First-principles data

TaHfSe₄, nanosheet, -3% in-plane biaxial strain
functional: DFT-r2SCAN
mean density of states in a window of roughly ±0.4 eV centred on E_F: 0.330 states/eV per atom

PtPdGe₂ in Pmc2₁, No. 26
functional: DFT-PBEsol
mean density of states in a window of roughly ±0.4 eV centred on E_F: 0.283 states/eV per atom

Pt₂Si₃C₃Sn₂ in P3m1, No. 156, neutral C vacancy defect (next to 3 Si), calculated in a cell of 40 atoms
functional: vdW-DF-cx
mean density of states in a window of roughly ±0.4 eV centred on E_F: 0.309 states/eV per atom

SnTiTe₄ in P3m1, No. 156
functional: r2SCAN+rVV10
mean density of states in a window of roughly ±0.4 eV centred on E_F: 0.511 states/eV per atom

Ga₃AsSb₂ in P3m1, No. 156
functional: DFT-PBEsol
remark: doubtful
mean density of states in a window of roughly ±0.4 eV centred on E_F: 0.048 states/eV per atom

Al₂NiCo in Fm3̄m, No. 225, Ag at the Co position, 1-in-8 replacement
functional: DFT-r2SCAN
mean density of states in a window of roughly ±0.4 eV centred on E_F: 0.275 states/eV per atom
spin polarisation of the electronic states near the Fermi level: 6.68 %
net spin magnetisation per cell: 9.257 μB
maximum site-projected spin moment: 1.200 μB

SnGe in P3m1, No. 156, neutral Sn vacancy defect (next to 4 Ge), calculated in a cell of 32 atoms
functional: DFT-PBEsol
mean density of states in a window of roughly ±0.4 eV centred on E_F: 0.272 states/eV per atom

CuAuTi₂ in P4mm, No. 99, Zr at the Ti position (next to 2 Au, 4 Cu and 8 Ti), x_Zr = 6.25%
functional: WC
mean density of states in a window of roughly ±0.4 eV centred on E_F: 0.592 states/eV per atom

SnGe3 in Cc
functional: rSCAN
mean density of states in a window of roughly ±0.4 eV centred on E_F: 0.176 states/eV per atom

VCr5Si2 in P-4m2
functional: DFT (LDA)
mean density of states in a window of roughly ±0.4 eV centred on E_F: 0.638 states/eV per atom

WNbSe₃Te in P3m1, No. 156, Bi at the W position, 1-in-4 replacement
functional: rVV10
remark: doubtful: the average over energy may be far from the value at the Fermi level itself, and can even change the other way
mean density of states in a window of roughly ±0.4 eV centred on E_F: 0.562 states/eV per atom

Ti2C in Fd-3m
functional: DFT-PBEsol
mean density of states in a window of roughly ±0.4 eV centred on E_F: 0.525 states/eV per atom